{"compound": "rock-salt InN", "space_group": "Fm-3m", "system": "(001) surface, 9.4 Å film", "observed": "InN (phase not stated): band gap 0.7 eV (298 K, low doping, approximate)", "method": "PW91", "calculated band gap [eV]": 0.0}
{"compound": "Li2PbGeS4", "space_group": "I-42m", "system": "(100) surface, 13.0 Å film", "method": "PBEsol", "surface energy [J/m2]": 0.4}
{"compound": "monoclinic GeSiN2O(010)", "space_group": "No. 8", "system": "4.5 Å thick film", "method": "RPBE", "ionization energy [eV]": 6.1}
{"compound": "orthorhombic Ta6CN5", "space_group": "No. 38", "method": "PBE", "density of states within about 0.4 eV of the Fermi level [states/eV per atom]": 0.131, "shear modulus (Hill average) [GPa]": 180.1, "Young's modulus (Hill average) [GPa]": 450.1}
{"compound": "orthorhombic MgSiN2", "space_group": "Pna21", "system": "neutral N vacancy (site 1 of 2), 32-atom cell, from the pure elements", "method": "PBEsol", "defect formation energy [eV]": 5.5}
{"compound": "monoclinic ordered Hf0.5Ti0.5O2(010)", "space_group": "No. 11", "system": "5.8 Å thick film", "method": "PBE", "electron affinity [eV]": 3.4}
{"compound": "GaAlN2", "space_group": "P3m1", "system": "neutral Ga interstitial, 36-atom cell", "method": "rSCAN", "remark": "doubtful", "net spin moment of the cell [μB]": 0.480, "largest spin moment on one atom [μB]": 0.084}
{"compound": "SrCaTi2O6", "space_group": "I-42m", "method": "MACE-MPA-0 (machine-learned potential)", "remark": "doubtful: the cell and its end members may not have kept one structure", "energy of mixing from CaTiO3 and SrTiO3 in the I4/mcm structure [meV/atom]": 5.660}
{"compound": "trigonal Li2F (lithium fluoride)", "space_group": "No. 164", "method": "PBE", "lattice constant a [Å]": 2.893, "lattice constant c [Å]": 5.070, "density [g/cm³]": 1.486, "mean distance to the nearest neighbour [Å]": 2.042, "shortest distance between two atoms [Å]": 2.042}
{"compound": "rhombohedral tungsten disulfide", "system": "two-dimensional structure, 1L", "method": "PBE", "mean electron mass [m_e]": 0.30}
{"compound": "V3B2", "space_group": "P4/mbm", "method": "LDA", "density of states within about 0.2 eV of the Fermi level [states/eV per atom]": 0.368}
{"compound": "rhombohedral indium monotelluride", "space_group": "No. 160", "system": "two-dimensional structure, 1L", "method": "revPBE+D3(BJ)", "ionization energy [eV]": 5.4}